Calculated properties

Compound; Space group; Case; Method; Remark; Result
SnInPd₂Ni₄; Amm2, #38; -; MACE-MPA-0 (machine-learned potential); -; "GH 48.04 GPa; Young's modulus E in the Hill approximation 129.5 GPa; ω_max(Γ) of the simulation cell 217.7 cm^-1; energy of mixing ΔE_mix (reference states: Ni₆InSn and Pd₆InSn, both in space group P6̄m2) 25.73 meV/atom; Poisson's ratio (Hill) 0.348; polycrystalline longitudinal elastic wave velocity vl 4.546 km s⁻¹"
Zn₃Au₂Nb (110); P4/mmm, #123; film thickness 8.1 Å; HISS; -; E_vac − EF 4.4 eV
PtLu₂ (010); Pnma, #62; film thickness 4.6 Å; DFT (r2SCAN); -; calculated bandgap 0.0 eV
Al₅V; P6₃22, #182; -; hybrid DFT (HSE06); -; calculated bandgap 0.0 eV
ordered Hf₀.₅Ti₀.₅As₀.₅P₀.₅; P6̄m2, #187; substitutional silicon on the arsenic site (next to 6 Hf), dopant: Si, 25%; hybrid DFT (HSE06); -; density of states N(E) averaged over approximately EF ± 0.4 eV 0.324 states/eV per atom
PdScY; P31m, #157; -; r2SCAN+SOC; -; density of states N(E) averaged over approximately EF ± 0.4 eV 1.004 states/eV per atom
YMg₅; P4/mmm, #123; -; PET-MAD-S 1.6 (machine-learned potential); -; cell volume per atom 24 Å³/atom
Ta6Nb; R-3; neutral Nb-on-Ta antisite, 35-atom cell; DFT (r2SCAN); -; "mean outward NN displacement Δr around the defect -0.011 Å; maximum host-atom displacement Δr_max 0.019 Å"
ordered Sn₀.₅Ge₁.₅SiN₄; C2/m, #12; neutral vacant germanium site (6-fold site), 28-site supercell; AM05; doubtful: the moment doesn't fit the electron count, so bands are partly filled on this k-mesh; "calculated max. energy gap near EF 0.780 eV; calculated gap between the highest occupied and lowest unoccupied levels 0.000 eV"
GaCuSrSi₂; I4̄m2, #119; neutral vacant gallium site, 25-site supercell; r2SCAN+D4; -; density of states N(E) averaged over approximately EF ± 0.4 eV 0.246 states/eV per atom
AgRb₂Br₃Cl; Amm2, #38; -; hybrid DFT (HSE06); -; "density of states N(E) averaged over approximately EF ± 0.4 eV 0.329 states/eV per atom; GH 5.12 GPa; Young's modulus E in the Hill approximation 13.06 GPa; Poisson's ratio (Hill) 0.275"
Fe2GaAl; P4/mmm; neutral Al vacancy, 32-atom cell; hybrid DFT (HSE06); doubtful; net spin magnetic moment per cell 37.01 μ_B
La4SbP2Se; P2/m; neutral P interstitial, 32-atom cell, from the pure elements; DFT (r2SCAN); -; formation enthalpy 1.6 eV
ZrW2O8; Pmn21; Cl substituting for O (site 4 of 6), 1 in 32; vdW-DF-cx; -; "net spin magnetic moment per cell 1 μ_B; highest spin magnetic moment among all atomic sites 0.567 μ_B"
PdNbSi; Pnma, #62; substitutional lead on the niobium site, dopant: Pb, 25%; DFT (LDA); -; density of states N(E) averaged over approximately EF ± 0.4 eV 0.553 states/eV per atom
BaLi₂SiTe₄ (100); I4̄2m, #121; film thickness 7.5 Å; hybrid DFT (HSE06); -; calculated lowest direct bandgap 2.479 eV